At the r²SCAN+rVV10 level, Cl3LiRb2 (space group #63) shows a calculated density of 2.88 g/cc, an energy relative to competing phases of 2 meV/atom and a cohesive energy Ec of 3.43 eV per atom.
According to HSE06, C6H3O4N2Cl (space group #15) has a calculated smallest valence-to-conduction band separation at the same k-point of 3.53 eV.